Simulation summary

Formula; Functional; Remark; Result
ZrSi2 on CdSe(000-1); r²SCAN with HSE06 band edges; "this method failed a lab check: a barrier's change between two contacts on one III–V crystal; this method failed a lab check: a barrier's change between two nitrides or other such compounds on Si or Ge"; "Schottky barrier height for electrons 0.02 eV; Schottky barrier height for holes 1.40 eV"
L12 NbIr3(111)/monoclinic NbTe2(20-1); r²SCAN+rVV10; -; "interfacial work of separation 1.84 J/m²; shortest interfacial contact distance 2.61 angstrom; work function difference (NbIr3 minus NbTe2) 0.28 eV"
perovskite SrBiO3(010) deposited on spinel ZnRh2O4(110); r²SCAN+rVV10 with HSE06 band edges; -; "band offset VBM(SrBiO3) − VBM(ZnRh2O4) 0.35 eV; band offset CBM(SrBiO3) − CBM(ZnRh2O4) -1.49 eV"
R-3m Sb(0001) on Fm-3m Mg2Si(111); r²SCAN+rVV10; this method failed a lab check: work of separation; interfacial work of separation 0.68 J/m²
CrB-type NiB(010)/1T-PtTe2(0001); r²SCAN+rVV10; -; "interfacial work of separation 1.08 J/m²; shortest interfacial contact distance 2.50 angstrom; work function difference (NiB minus PtTe2) 0.68 eV"
fcc Ag(111)/rhombohedral Al2O3(01-12); r²SCAN+rVV10; -; "shortest interfacial contact distance 2.38 angstrom; interface dipole 0.50 eV"
SiC(100) [F-43m] deposited on stannite Cu2CdSnTe4(001); r²SCAN+rVV10 with HSE06 band edges; -; "band offset VBM(SiC) − VBM(Cu2CdSnTe4) -2.19 eV; band offset CBM(SiC) − CBM(Cu2CdSnTe4) -0.47 eV"
junction between β-Al0.5In0.25Ga1.25O3 and β-AlGa0.75In0.25O3, pseudomorphic on β-Ga2O3(−201); a dielectric-dependent hybrid+SOC; -; "band offset CBM(β-AlGa0.75In0.25O3) − CBM(β-Al0.5In0.25Ga1.25O3) 0.351 eV; calculated bandgap of β-Al0.5In0.25Ga1.25O3 5.183 eV; calculated bandgap of β-AlGa0.75In0.25O3 5.746 eV"